First-principles data

With HSE06 + SOC, we obtain for InMo3Se3 (P63/m) an intrinsic Saa(300 K) of 6 μV K⁻¹, an intrinsic Saa(600 K) of -12 μV K⁻¹, an intrinsic Saa(900 K) of -35 μV K⁻¹, an undoped c-axis Seebeck coefficient at 300 K of 9 μV K⁻¹, an undoped c-axis Seebeck coefficient at 600 K of 2 μV K⁻¹ and an undoped c-axis Seebeck coefficient at 900 K of -1 μV K⁻¹.
Calculations on electrons in ZrMo2O8 (C2/m) with PBEsol on HSE06 bands + SOC yield a total DOS mass md* at T = 300 K of 1.2 m0, an effective density of states (300 K) of 3.4 ×10¹⁹ per cm³, a modelled thermoelectric power at 1 × 10¹⁸ carriers/cm³ and 300 K of -480 μV K⁻¹, a modelled peak thermoelectric power factor at 300 K of 3.5 μW/(cm K²), a high-frequency dielectric constant of 4.00 and a static dielectric constant of 18.8.
Calculations on GaF3 (Cmcm) (at 600 K) with r2SCAN yield an ω at 50% κph accumulation of 66 cm-1 and an ω at 90% κph accumulation of 356 cm-1.
Calculations on Y4CN (Imma) with r2SCAN yield a formation energy per atom of -0.82 eV atom⁻¹.